Simulation summary

Crystal & Space group & Theory & Finite-temperature volume V at 300 K (DFT-PBEsol, vibrations included) [Å³ per atom] \\
\hline
K2NiF4-type CaNdAlO4 & I4mm & PBEsol, at 300 K with vibrations & 11.80 \\